Sr₂Pd₃P₃ (Immm), substitutional calcium on the strontium site (next to 6 P and 8 Pd), 25% Ca by GGA-PBEsol → electronic DOS in a window of about ±0.4 eV centered on the Fermi energy 0.369 states/eV per atom
GdAl₂Si₂ (P3̄m1), substitutional yttrium on the gadolinium site, 1 in 6 by GGA-PBEsol → length of lattice vector a 4.173 Å, lattice parameter c 6.557 Å, average distance from the impurity site to the 6 nearest atoms 2.939 Å, change in cell volume per atom -0.161 %
CuP2BiSe6 (R-3), sheet, 2 layers by HSEsol → ionization energy 6.0 eV
W8Cr (I4/mmm), neutral W vacancy (14-fold site), 27-atom cell by HISS → electronic DOS in a window of about ±0.4 eV centered on the Fermi energy 0.374 states/eV per atom
Mn₄NiPd₅Cu₂ (I4/mmm) by r2SCAN meta-GGA (remark: doubtful: the cell and its end members may not have kept one structure) → ΔH_mix relative to Mn₂Pd₃Cu (P4/mmm) and Mn₂Ni₃Cu (P4/mmm) 17.58 meV atom⁻¹
MgAu8Al2 (C2/m), (110) surface, 7.7 Å film by r2SCAN meta-GGA (remark: doubtful) → electronic DOS in a window of about ±0.2 eV centered on the Fermi energy 0.280 states/eV per atom
KScSe₂ (R3m), (112̄0) slab, 17.7 Å film by mBEEF (remark: doubtful: it includes the strain energy of another functional's geometry) → surface energy per unit area 0.5 J/m²
NaHgPbSb (F4̄3m) by DFT-LDA → ν_H 0.397
BaSrCoVO₆ (F4̄3m) by PBEsol+SOC (remark: doubtful: the cell and its end members may not have kept one structure) → ΔH_mix relative to Sr₂CoVO₆ (Fm3̄m) and Ba₂CoVO₆ (Fm3̄m) 3.480 meV atom⁻¹
NbCoGe (Pnma) by GGA-PBEsol → formation energy per atom -0.6 eV atom⁻¹
ScGaAl₂O₆ (P3̄m1), (101̄0) slab, 8.2 Å film by HSE06 hybrid DFT → ionization energy 7.2 eV
MAX-phase Ti₂AlN, (101̄0) slab, 7.7 Å film by HSE06 hybrid DFT → workfunction 4.0 eV
SrCa5Zn6 (Cmmm), (010) surface, 7.8 Å film by rev-vdW-DF2 → workfunction 3.3 eV
Mn₄FePtNi₄, slab model of the (110) surface, about 9 Å thick (on the ordered crystal's own axes), with Pd for the outermost Mn by GGA-PBEsol → calculated band gap 0.0 eV
MgAu₄CuAl₂ (R3̄m), (101̄0) slab, 6.4 Å film by HSE12 (remark: doubtful: it includes the strain energy of another functional's geometry) → surface energy per unit area 1.1 J/m²
In2Ga2STe5 (Cm), (010) surface, 4.2 Å film by HSE06 hybrid DFT → avg. NN distance r_NN 2.563 Å, film thickness t from the outermost nuclear positions 4.046 Å, shortest interatomic distance 2.438 Å
CoSe2 (Fd-3m), (001) surface, 4.8 Å film by GGA-PBEsol → calculated band gap 0.0 eV; vs observed: bulk CoSe2 (pyrite, Pa-3): band gap 0 eV (a metal, no gap)
Ta₂NbP (Cmcm) by HSE06 hybrid DFT → electronic DOS in a window of about ±0.2 eV centered on the Fermi energy 0.345 states/eV per atom
Cd₃SSe₂ (Cc), substitutional arsenic on the sulfur site, 1 in 6 by SOGGA (remark: doubtful) → total spin magnetic moment of the cell 0.207 μ_B, maximum local spin moment 0.040 μ_B
Hf₂Si (I4/mcm), substitutional platinum on the hafnium site, 1 in 16 by GGA-PBEsol → electronic DOS in a window of about ±0.4 eV centered on the Fermi energy 0.555 states/eV per atom
β-NaFeO2-type MgSiN₂, substitutional vanadium on the silicon site, 1 in 8 by TASK → calculated largest gap near E_F 2.431 eV, calculated energy of the lowest unoccupied state relative to the highest occupied state 0.714 eV; vs observed: undoped MgSiN2 (Pna21): band gap 5.6 eV (X-ray emission and absorption)
AuSnAs, slab model of the (112̄0) surface, about 8 Å thick (on the ordered crystal's own axes), with Hg for the outermost Au by r2SCAN meta-GGA → electronic DOS in a window of about ±0.2 eV centered on the Fermi energy 0.365 states/eV per atom
InGeTe3 (P21/m), (010) surface, 4.2 Å film by WC (remark: doubtful: it includes the strain energy of another functional's geometry) → surface energy per unit area 0.3 J/m²
V₃Si₂ (P4/mbm), (100) slab, 9.5 Å film by GGA-PBEsol → workfunction 4.6 eV
InBiS₂ (P2₁/m), (010) slab, 11.1 Å film by SG4 (remark: doubtful: it includes the strain energy of another functional's geometry) → surface energy per unit area 0.3 J/m²
PdNi2Si2 (P4/mbm), neutral Pd-on-Ni antisite, 30-atom cell, from the pure elements by DFT-LDA (remark: doubtful: it includes the strain energy of another functional's geometry) → defect formation enthalpy ΔH_f 0.2 eV
Ti₅AlSb₂ (C2/c) by PBEsol+DMFT → max. long-lived d moment (PM state) 0.235 μ_B, max. instantaneous d moment 1.685 μ_B
ordered InAs₀.₈₇₅Sb₀.₁₂₅ (P4̄m2), substitutional titanium on the indium site (next to 3 As and 1 Sb), 1 in 16 by DFT-LDA → total spin magnetic moment of the cell 0.926 μ_B, maximum local spin moment 0.932 μ_B
Cu₂HfSe₃ (C2/m) by r2SCAN meta-GGA → orientationally averaged effective hole mass (harmonic average) 0.509 mₑ
BaCa2Mg2In2 (R-3m), Sn substituting for In, 1 in 8 by r2SCAN meta-GGA → substitution energy -0.7 eV
Ga2Ge2O7 (C2/m), Al substituting for Ge, 1 in 6 by HSE06 hybrid DFT (remark: doubtful: the cell isn't fully relaxed) → calculated largest gap near E_F 2.365 eV, calculated energy of the lowest unoccupied state relative to the highest occupied state 2.002 eV, total spin magnetic moment of the cell 1 μ_B, maximum local spin moment 0.746 μ_B
La₃CuAl₃Si₂ (P31m) by r²SCAN+D3(BJ)-ATM → electronic DOS in a window of about ±0.4 eV centered on the Fermi energy 0.438 states/eV per atom